Computed values

- α-quartz SiO2(0001) with 9.7 geminal silanols per nm², band of the bend of OH bonded to Si (the higher in wavenumber of 2 such; 7 modes per cell), 1.4 nm² cell: r²SCAN+rVV10 (remark: not checked against measurements) out-of-plane IR intensity per cell 26 km/mol
- otherwise hydrogen-saturated 2×1 silicon (001) surface, band of the Ge-H stretch of GeH bonded to Cl and two Si (one mode per cell) at the reacting site before the step Cl* + H* → HCl(g) (with one atom from each of two neighbouring top atoms that aren't dimerised (GeH-Cl and GeH-H); each site atom also has an outer H), lateral cell size 2.4 nm²: DFT-PBEsol (remark: not checked against measurements; rough, from few k-points) per-cell infrared absorption intensity summed over x and y in the surface plane 410 km/mol